{"formula": "Li4CoSn2S7", "sg": "C2", "xc": "MACE-MPA-0 (machine-learned potential)", "bulk elastic modulus [GPa]": 34}
{"formula": "La2FeTe", "sg": "R-3m", "xc": "HSE06 hybrid DFT", "bulk elastic modulus [GPa]": 44}
{"formula": "V2GaSi", "sg": "P63/mmc", "xc": "DFT (PBEsol)", "bulk elastic modulus [GPa]": 137}
{"formula": "CsRb2ReO4", "sg": "I-42m", "xc": "DFT (PBEsol)", "bulk elastic modulus [GPa]": 31}
{"formula": "Y2Pb", "sg": "P4/nmm", "xc": "HSE06 hybrid DFT", "bulk elastic modulus [GPa]": 58}
{"formula": "Sc2AlN3", "sg": "Cmc21", "xc": "DFT (PBEsol)", "bulk elastic modulus [GPa]": 170}
{"formula": "Nb2CoAl3", "sg": "R-3m", "xc": "MACE-MPA-0 (machine-learned potential)", "bulk elastic modulus [GPa]": 156}
{"formula": "Cu8Ru", "sg": "I4/mmm", "xc": "DFT (PBEsol)", "bulk elastic modulus [GPa]": 182}